GGA-PBEsol run on CdPbCs₂Br₅Cl (Pmmm) (remark: doubtful: the cell and its end members may not have kept one structure) finished: formation energy referenced to the P4/mmm phases of Cs₂PbCdBr₆ and Cs₂PbCdCl₆ = 11.76 meV/atom
HSE run on Pb2SSe, sheet finished: theoretical band gap = 2.00 eV
GGA-PBE run on FeSi-type osmium monosilicide (P2₁3), point defect Co_{Os}, 6.25% Co substitution finished: lattice constant a = 4.774 Å, average distance from the dopant site to its 4 nearest neighbors = 2.362 Å, relative change in volume per atom = -1.190 %
PBE+D3(BJ) run on PtSn₂VS₈ (P2), freestanding sheet, 2-layer (remark: doubtful: the cells may differ in a second way, such as a distortion that only some of them made, so their differences needn't come from the stated change) finished: mean nearest-neighbour distance = 2.386 Å, distance between the outermost atomic planes = 8.443 Å, mean interlayer spacing ⟨d⟩ = 5.500 Å
PET-OMat-S (machine-learned potential) run on WMo3 (R-3m), (0001) surface, 5.5 Å film finished: surface formation energy = 3.03 J/m2
HSE06@PBE run on (1 1 0)-oriented chalcopyrite-type zinc tin diphosphide surface, 4.0 Å thick film finished: electron affinity (EA) = 3.99 eV; vs experiment: ZnSnP2 (chalcopyrite, I-42d): electron affinity 4.25 eV
r²SCAN run on YSc2Al2N5 (R3m), C substituting for N (site 5 of 5), 1 in 20 finished: lattice constant a = 3.145 Å, lattice constant c = 38.02 Å, average distance from the dopant site to its 6 nearest neighbors = 2.195 Å, relative change in volume per atom = 0.699 %
HSE run on MgZnO2 (R-3m), neutral Zn vacancy, 52-atom cell finished: theoretical largest gap near EF = 4.352 eV, theoretical highest occupied to lowest unoccupied eigenvalue gap = 0.000 eV, largest on-site spin moment = 0.152 μ_B; vs experiment: Mg0.5Zn0.5O (alloy): band gap 4.5 eV (film, metastable solid solution)